Crystal  Symmetry  Method  Result  lab value
Ba2BiScO6  Fm-3m, #225  DFT (r2SCAN)  ρ 7.04 g cm⁻³; energy above the convex hull of competing phases -98 meV per atom; crystal binding energy relative to isolated atoms 5.42 eV per atom  -
GdPd3As2  C2/m  DFT (r2SCAN)  ρ 9.69 g cm⁻³; energy above the convex hull of competing phases -10 meV per atom; crystal binding energy relative to isolated atoms 4.52 eV per atom; electronic DOS g(E_F) 0.44 per eV per atom  -
TlAgSe  P-62m, #189  r2SCAN+rVV10  ρ 9.06 g cm⁻³; energy above the convex hull of competing phases 71 meV per atom; crystal binding energy relative to isolated atoms 2.97 eV per atom; electronic DOS g(E_F) 0.07 per eV per atom  TlAgSe (TiNiSi type, Pnma): density 8.93 g/cm³ (X-ray diffraction)
VIrAl  P6_3/mmc, #194  DFT-PBE  ρ 10.63 g cm⁻³; energy above the convex hull of competing phases 149 meV per atom; crystal binding energy relative to isolated atoms 5.93 eV per atom; electronic DOS g(E_F) 0.66 per eV per atom  -
LuYAg2Se4  R-3m, #166  r2SCAN+rVV10  ρ 7.08 g cm⁻³; energy above the convex hull of competing phases 34 meV per atom; crystal binding energy relative to isolated atoms 4.62 eV per atom  -
LiOsB  Fdd2  DFT (r2SCAN)  ρ 9.56 g cm⁻³; crystal binding energy relative to isolated atoms 5.49 eV per atom; electronic DOS g(E_F) 0.19 per eV per atom  -
LiNbF6  C2/m, #12  DFT (r2SCAN)  ρ 3.16 g cm⁻³; energy above the convex hull of competing phases -82 meV per atom; crystal binding energy relative to isolated atoms 5.04 eV per atom  -
K3OsO5  P3_121, #152  DFT (r2SCAN)  ρ 4.00 g cm⁻³; energy above the convex hull of competing phases 20 meV per atom; crystal binding energy relative to isolated atoms 4.34 eV per atom  -
Ni2Se3  Cmc2_1, #36  DFT (r2SCAN)  ρ 6.90 g cm⁻³; energy above the convex hull of competing phases 77 meV per atom; crystal binding energy relative to isolated atoms 3.66 eV per atom; electronic DOS g(E_F) 0.53 per eV per atom  -
Nb9Ru7  Pm-3m, #221  DFT-PBE  ρ 9.90 g cm⁻³; energy above the convex hull of competing phases 7 meV per atom; crystal binding energy relative to isolated atoms 7.09 eV per atom; electronic DOS g(E_F) 1.23 per eV per atom  -
CaAgSn  Pnma, #62  DFT (r2SCAN)  ρ 6.00 g cm⁻³; energy above the convex hull of competing phases 24 meV per atom; crystal binding energy relative to isolated atoms 3.28 eV per atom; electronic DOS g(E_F) 0.42 per eV per atom  -
KNiAs  Pnma, #62  DFT (r2SCAN)  ρ 3.78 g cm⁻³; energy above the convex hull of competing phases 9 meV per atom; crystal binding energy relative to isolated atoms 3.23 eV per atom; electronic DOS g(E_F) 0.41 per eV per atom  -
K2CoO2  Cmcm, #63  r2SCAN+rVV10  ρ 3.06 g cm⁻³; crystal binding energy relative to isolated atoms 3.80 eV per atom  -
KBaBiCl6  P-31c, #163  DFT (r2SCAN)  ρ 3.17 g cm⁻³; energy above the convex hull of competing phases 58 meV per atom; crystal binding energy relative to isolated atoms 3.42 eV per atom  -
ZrFe4Co6Cu  P4/mmm, #123  DFT-PBE  ρ 8.29 g cm⁻³; energy above the convex hull of competing phases 46 meV per atom; crystal binding energy relative to isolated atoms 5.04 eV per atom; electronic DOS g(E_F) 0.36 per eV per atom  -
K2SrSn4  Cmcm, #63  DFT-PBE  ρ 3.31 g cm⁻³; energy above the convex hull of competing phases 123 meV per atom; crystal binding energy relative to isolated atoms 2.57 eV per atom  -